[MS-PBEl] Sc₆Mn₃AlGa₂C₃ (space group C2/m) (remark: doubtful: it includes the strain energy of another functional's geometry): Sc₂MnGaC–Sc₂MnAlC mixing energy (P4/mmm endmembers as reference) = 0.247 meV per atom